Simulation summary

Compound & Theory & Contact hyperfine parameter a for ¹³C on site C1 [MHz] & Average number of nuclear-spin memories per center & FID time T2* [µs] & T$_2$ [ms] \\
\hline
NV⁻ center in diamond with Si at the back site under (+0.1, +0.1, 0)% strain (0.52% ¹³C, 6% ²⁹Si) & PBE (216 sites) and PyCCE & 129 & 0.234 & 3.65 & 1.86 \\